DFT results

Task: estimate the DFT (r2SCAN) result for K₂O₂Pb (space group #2).
Answer: bulk modulus B 24 GPa

Q: What does r2SCAN shifted to the HSE06 gap give for F₈Na₂RbZr (space group #10)?
A: The long-wavelength refractive index is 1.41, the electronic part of the relative permittivity (εel) is 2.00, the refractive index at 589 nm is 1.43, the double refraction at long wavelengths is 0.115, the Δn(589 nm) is 0.134 and the Abbe no. is 45.

Q: What does DFT (r2SCAN) give for IrNiZr (space group #194)?
A: The elastic shear modulus is 71.0 GPa, the modulus of elasticity is 192 GPa, the Poisson's ratio is 0.36, the volumetric mass density is 12.7 g/cc, the K is 221 GPa and the universal anisotropy index A^U is 0.75.

Task: estimate the DFT (r2SCAN) result for Ce₉Ni₂₆P₁₂ (space group #187).
Answer: N(EF) 0.83 per eV per atom